Compound & Case & Theory & Remark & avg. ΔBE(O 1s) (64 sites, vs. mean O BE of the defect-free film) [eV] & XPS binding-energy shift of O 1s from the oxygen average in the defect-free film (lowest value among 64 sites) [eV] & O 1s BE shift vs. the defect-free film's O mean (highest of 64 sites) [eV] & ΔE$_B$(O 1s) averaged over the 3 sites with a first coordination shell of 2 Ga and 2 Zn, measured from the mean O value in the film without defects [eV] & ΔE$_B$(O 1s) averaged over the 4 sites with a first coordination shell of 2 In and 1 Ga, measured from the mean O value in the film without defects [eV] & Average O 1s chemical shift for oxygen bonded to 2 In, 1 Ga and 1 Zn (9 sites, relative to the mean oxygen binding energy in the defect-free film) [eV] \\
\hline
glassy InGaZnO$_4$ & O atom (of those within 4 Å) whose 1s level changes most at an O vacancy (charge +2) & LAK ΔSCF on r2SCAN geometries & not checked against measurements; a learned potential made the glass; without the cell's charged background, about 0.2 eV higher per unit of positive charge; some sites include a lasting rearrangement of the glass & 0.39 & -0.64 & 1.27 & 0.43 & 0.25 & 0.44 \\